Tl4CsBr5 [Immm, no. 71] by r2SCAN+rVV10 -> electron m* (∥ a) 0.40 m_0, effective mass of electrons along the crystallographic b axis 0.44 m_0, c-axis electron effective mass 1.3 m_0
PtPd2Ti [P4/mmm, no. 123] by r2SCAN meta-GGA -> average Bader charge of Ti 1.63 e, average Bader charge of Pd -0.39 e, average Bader charge of Pt -0.85 e
Ir2Ho3Ge3 [Cmcm, no. 63] by r2SCAN meta-GGA -> modulus of rigidity (G) 58.6 GPa, Young's modulus of elasticity 151 GPa, Poisson's ratio 0.29, density 11.5 g/cm3, bulk modulus −V(∂P/∂V) 120 GPa, universal anisotropy factor A_U 0.06
TlN2H6F [C2/c, no. 15] by r2SCAN+rVV10 shifted to the HSE06 gap -> refractive index extrapolated to infinite wavelength 1.76, optical dielectric constant 3.11, real refractive index (589 nm) 1.81, long-wavelength refractive-index anisotropy 0.093, refractive-index anisotropy at 589 nm 0.109, Abbe number 23
AsTe2 [P21] by r2SCAN+rVV10 shifted to the HSE06 gap -> index of refraction for b-polarized light (589 nm) 4.55, index of refraction at 589 nm along a principal axis tilted 33° from a 5.47, refractive index n for 589 nm light polarised at 18° to the c axis 6.24
Co5Mn2GeB2 [P4/mbm, no. 127] by r2SCAN meta-GGA -> DOS at the Fermi level 0.46 per eV per atom
Nb4AlTe4Se4 [F-43m, no. 216] by r2SCAN+rVV10 -> computed minimum direct energy gap 0.59 eV, computed band gap with SOC 0.37 eV
SnIn2Sr8 [C2/m, no. 12] by r2SCAN meta-GGA -> partial DOS of Sr 4d states at E_F per eV and Sr atom 0.35, partial DOS of In 5s states at E_F per eV and In atom 0.015, partial DOS of In 5p states at E_F per eV and In atom 0.16, partial DOS of Sn 5s states at E_F per eV and Sn atom 0.018, partial DOS of Sn 5p states at E_F per eV and Sn atom 0.14
SnAu2Tb2 [P4/mbm, no. 127] by r2SCAN meta-GGA -> electron occupation of the 5p subshell per tin atom 3.0, occupied Sn 5p band centre relative to E_F -2.68 eV
SnAsO5H [P-1, no. 2] by r2SCAN meta-GGA -> formation energy from the elements -1.48 eV atom⁻¹
Sr2Sb2O2Se3 [C2/m] by r2SCAN meta-GGA -> electron occupation of the 5s subshell per antimony atom 1.7, occupied Sb 5s band centre relative to the VBM -8.27 eV, electron occupation of the 5p subshell per antimony atom 1.9, occupied Sb 5p band centre relative to the VBM -4.29 eV, electron occupation of the 2p subshell per oxygen atom 5.2, occupied O 2p band centre relative to the VBM -4.00 eV
Ir3GeB [P21/m] by r2SCAN meta-GGA -> elastic tensor component C11 520 GPa, elastic tensor component C12 191 GPa, elastic tensor component C13 181 GPa, elastic tensor component C22 337 GPa, elastic tensor component C23 252 GPa, elastic tensor component C33 367 GPa
WO2F [C2/c, no. 15] by r2SCAN+U -> principal EFG component V_zz at the F site 16.2 ×10²¹ V/m², asymmetry parameter η of the F EFG tensor 0.01
CaLaRh [R-3m] by r2SCAN+rVV10 -> hyperbolic bandwidth 0.00 eV, average imaginary part of the interband relative permittivity (800–2500 nm) 30
Rb2CsGe2I7 [C2/m, no. 12] by r2SCAN+rVV10 -> average Bader charge of Cs 0.85 e, average Bader charge of Rb 0.85 e, average Bader charge of Ge 0.73 e, average Bader charge of I -0.57 e
BiRhCa [Pnma, no. 62] by r2SCAN meta-GGA -> bulk resistivity times mean free path along the axis where the product is largest 25.6 ×10⁻¹⁶ Ω m²
VPd3 [P63/mmc] by r2SCAN meta-GGA -> optical absorption per unit volume of a small spherical particle in water between 400 and 700 nm 11 μm²/μm³, optical absorption per unit volume of a small spherical particle in water between 700 and 1350 nm 3.8 μm²/μm³
LaAgW2O8 [P-1] by r2SCAN meta-GGA -> formation energy from the elements -2.43 eV atom⁻¹
SmN [Fm-3m, no. 225] by r2SCAN meta-GGA -> K_0 158 GPa
Sn3AuAg [C2/c, no. 15] by r2SCAN meta-GGA -> cell volume per atom 23.6 Å3/atom
C2H30MgO18S2 [R-3] by r2SCAN+rVV10 -> principal EFG component V_zz at the S site -2.82 ×10²¹ V/m², asymmetry parameter η of the S EFG tensor 0.00, magnitude of the S quadrupole coupling constant 4.73 MHz, max. NQR freq. (S) 2.37 MHz
C4H5N3S [P-1] by r2SCAN+rVV10 -> B/G 2.54, longitudinal elastic wave velocity (v_l) 3.63 km/s, speed of sound (transverse waves) 1.84 km/s, average speed of sound 2.07 km/s, Debye temp. 283 K, κ_L,min 0.86 W/(m·K)
Ag2ThCl6 [Pnnm] by r2SCAN+rVV10 -> cell volume per atom 26.6 Å3/atom
AuCa2SrBa [P4/mmm, no. 123] by r2SCAN meta-GGA -> formation energy from the elements -0.36 eV atom⁻¹
Ba3MgGe2O8 [P-3] by r2SCAN meta-GGA -> K_0 91 GPa
Tl5La3 [Cmcm, no. 63] by r2SCAN meta-GGA -> electron occupation of the 6p subshell per thallium atom 1.9, occupied Tl 6p band centre relative to E_F -1.84 eV
WLaN3 [Pmc21, no. 26] by r2SCAN meta-GGA -> electron occupation of the 5d subshell per lanthanum atom 1.2, occupied La 5d band centre relative to the VBM -3.37 eV, electron occupation of the 4f subshell per lanthanum atom 0.2, occupied La 4f band centre relative to the VBM -2.04 eV, electron occupation of the 5d subshell per tungsten atom 3.4, occupied W 5d band centre relative to the VBM -4.53 eV
ReTiCe2N6 [P21/c, no. 14] by r2SCAN meta-GGA -> Re–N nearest-neighbor distance 1.98 Å, Ti–N nearest-neighbor distance 2.02 Å, Ce–N nearest-neighbor distance 2.35 Å
Ga2Zn2Au7 [C2/m, no. 12] by r2SCAN meta-GGA -> imaginary part of the dielectric constant due to interband transitions at 0.5 eV 86, imaginary part of the dielectric constant due to interband transitions at 0.75 eV 74, imaginary part of the dielectric constant due to interband transitions at 1 eV 53, imaginary part of the dielectric constant due to interband transitions at 1.25 eV 36, imaginary part of the dielectric constant due to interband transitions at 1.5 eV 32, imaginary part of the dielectric constant due to interband transitions at 2 eV 20
InBa3Sb3 [Cmce, no. 64] by r2SCAN+rVV10 -> cell volume per atom 40.1 Å3/atom
CdCu2O4 [I41/a, no. 88] by r2SCAN meta-GGA -> effective mass of conduction electrons within the a–b plane 1.5 m_0, c-axis electron effective mass 5.4 m_0
ilmenite NiTiO3 [R-3] by r2SCAN+U -> maximum spin moment within an atomic sphere 1.69 Bohr magnetons [experiment: ordered moment = 2.25 μB (ilmenite, for Ni)]